DFT results

DFT-r2SCAN run on cubic TiFe in Pm-3m, No. 221, (1 1 0) surface, 16.5 Å slab finished: surface energy = 2.91 J/m2